DFT results

the reaction BH* → B* + H* on Rh(100) by RPBE//rev-vdW-DF2 (remark: not checked against measurements) -> energy of reaction with all species adsorbed separately -0.32 eV
reaction HCOOH* → HCOO* + H* on Ir(211) precovered with 1.6 hfac per nm², 1.82 nm² cell, hfac: hexafluoroacetylacetonate by r2SCAN+rVV10//rev-vdW-DF2 (remark: not checked against measurements) -> energy of reaction with all species adsorbed separately -1.01 eV